DFT results

CoTeBr [Pmmn, orthorhombic] by hybrid DFT (HSE06) => density of states within about 0.4 eV of the Fermi energy 0.263 states/eV per atom, spin polarization around the Fermi energy -12.66 %, maximum spin magnetic moment on a single atom 0.951 μB
Ta4N5 [I4/m], Ca substituting for Ta, 6.25% Ca by HSE03 (remark: doubtful: the cell isn't fully relaxed) => density of states within about 0.4 eV of the Fermi energy 0.154 states/eV per atom
LaCoSi₃ [I4mm, tetragonal] by DFT (r2SCAN) => density of states within about 0.4 eV of the Fermi energy 0.347 states/eV per atom
Co2AgNi6Cu6 [Fmm2] by r2SCAN+rVV10 => density of states within about 0.4 eV of the Fermi energy 0.783 states/eV per atom, spin polarization around the Fermi energy -61.03 %, maximum spin magnetic moment on a single atom 2.009 μB
LaFe [P63/mmc] by v2-sregTM => density of states within about 0.4 eV of the Fermi energy 1.017 states/eV per atom, spin polarization around the Fermi energy -6.87 %, maximum spin magnetic moment on a single atom 1.263 μB
6R-TaS₂ [R3m, rhombohedral], point defect Mo_{Ta} (site 1 of 2), 1 in 8 by HSE06+D3(BJ) (remark: doubtful: the cells may differ in a second way, such as a distortion that only some of them made, so their differences needn't come from the stated change) => density of states within about 0.4 eV of the Fermi energy 0.421 states/eV per atom
MgTi₂Rh₃ [P4/mmm, tetragonal], point defect Ti_{Rh}⁰ (next to 4 Mg, 6 Rh and 4 Ti), 24-atom cell by hybrid DFT (HSE06) => density of states within about 0.4 eV of the Fermi energy 0.494 states/eV per atom
MoRu2Ni [P4/mmm], Co substituting for Ru, 1 in 16 by r2SCAN+rVV10 => density of states within about 0.4 eV of the Fermi energy 0.714 states/eV per atom, spin polarization around the Fermi energy 3.46 %, total spin magnetic moment of the cell 2.116 μB, maximum spin magnetic moment on a single atom 1.699 μB
Sc₂PAs [P4/mmm, tetragonal], point defect Hᵢ⁰, 32-atom cell by DFT (r2SCAN) => density of states within about 0.4 eV of the Fermi energy 0.138 states/eV per atom
Ti2MoCo [Fm-3m] by DFT (r2SCAN) => density of states within about 0.4 eV of the Fermi energy 0.892 states/eV per atom
NiSi2 [Fm-3m] by r2SCAN-L => density of states within about 0.4 eV of the Fermi energy 0.309 states/eV per atom
TaReS₄ [P1̄, triclinic], point defect Br_{S} (site 3 of 4), 1 in 24 by r2SCAN+D3(BJ) => density of states within about 0.4 eV of the Fermi energy 0.238 states/eV per atom
Rh₃Ni₂ [I4/mmm, tetragonal] by hybrid DFT (HSE06) => density of states within about 0.4 eV of the Fermi energy 0.916 states/eV per atom
Zr₃CN₂ [P6̄m2, hexagonal], point defect P_{N} (site 1 of 2), 1 in 12 by optB86b-vdW (remark: doubtful: the average over energy may be far from the value at the Fermi level itself, and can even change the other way) => density of states within about 0.4 eV of the Fermi energy 0.282 states/eV per atom
V2W3N5 [P-6m2], Ti substituting for V, 1 in 8 by hybrid DFT (HSE06) (remark: doubtful: the cells may differ in a second way, such as a distortion that only some of them made, so their differences needn't come from the stated change) => density of states within about 0.4 eV of the Fermi energy 0.272 states/eV per atom
SnC₄Si₇ [Cm, monoclinic] by DFT (r2SCAN) => density of states within about 0.4 eV of the Fermi energy 0.238 states/eV per atom
Y2Rh3Au [R-3m] by optB86b-vdW => density of states within about 0.4 eV of the Fermi energy 0.803 states/eV per atom
LiCu3 [R-3m] by r2SCAN+rVV10 => density of states within about 0.4 eV of the Fermi energy 0.266 states/eV per atom
Ag₉Zn₂Ga [P4/mmm, tetragonal] by hybrid DFT (HSE06) => density of states within about 0.4 eV of the Fermi energy 0.250 states/eV per atom
Ba₃MgO [Pm3̄m, cubic], point defect Sn_{Mg}, 1 in 8 by DFT-LDA => density of states within about 0.4 eV of the Fermi energy 0.838 states/eV per atom
B₄AlSb₃As₂ [Imm2, orthorhombic] by SCAN => density of states within about 0.4 eV of the Fermi energy 0.076 states/eV per atom
TaNbMoRh [F4̄3m, cubic], point defect Ir_{Rh}, 1 in 8 by DFT (r2SCAN) => density of states within about 0.4 eV of the Fermi energy 0.844 states/eV per atom
UNi₄Zn [F4̄3m, cubic], point defect In_{Zn}, 1 in 4 by r2SCAN+SOC => density of states within about 0.4 eV of the Fermi energy 1.248 states/eV per atom
orthorhombic NiGe(010) surface [Pnma, orthorhombic], 3.4 Å film by DFT (r2SCAN) => density of states within about 0.4 eV of the Fermi energy 0.681 states/eV per atom
CdSn₇O₈ [P4mm, tetragonal], point defect Li_{Sn} (site 1 of 7), 1 in 14 by HSE06+D3(BJ) => density of states within about 0.4 eV of the Fermi energy 0.110 states/eV per atom
ZnCrNiO4 [Imma], F substituting for O (next to 1 Cr, 2 Ni and 1 Zn), 1 in 16 by r2SCAN+rVV10 => density of states within about 0.4 eV of the Fermi energy 0.330 states/eV per atom, spin polarization around the Fermi energy 99.54 %, total spin magnetic moment of the cell 17 μB, maximum spin magnetic moment on a single atom 2.425 μB
TaPtSi [P2₁/m, monoclinic] by DFT (r2SCAN) => density of states within about 0.4 eV of the Fermi energy 0.301 states/eV per atom, Voigt–Reuss–Hill shear modulus 89.94 GPa, E_Hill 235.8 GPa, Poisson's ratio (Voigt–Reuss–Hill average) 0.311, polycrystalline longitudinal sound velocity 4.753 km s⁻¹, isotropic aggregate V_S 2.490 km s⁻¹
BaPd₄BiP₂ [P4/mmm, tetragonal], point defect v_{Pd}⁰, 32-atom cell by DFT-LDA => density of states within about 0.4 eV of the Fermi energy 0.560 states/eV per atom
Cu₃AsS₂Se₂ [C2, monoclinic] by DFT (PBEsol) => density of states within about 0.4 eV of the Fermi energy 0.343 states/eV per atom
CsCl-type LaTl, point defect Bᵢ⁰, 32-atom cell by vdW-DF3-opt2 => density of states within about 0.4 eV of the Fermi energy 0.877 states/eV per atom
W4Mo3CrC8 [Amm2], neutral Mo vacancy (site 3 of 3), 32-atom cell by hybrid DFT (HSE06) => density of states within about 0.4 eV of the Fermi energy 0.203 states/eV per atom
MgLa₁₄Bi [P4/mmm, tetragonal], point defect Mg_{La}⁰ (site 5 of 5), 32-atom cell by DFT-LDA (remark: doubtful: the cells may differ in a second way, such as a distortion that only some of them made, so their differences needn't come from the stated change) => density of states within about 0.4 eV of the Fermi energy 1.285 states/eV per atom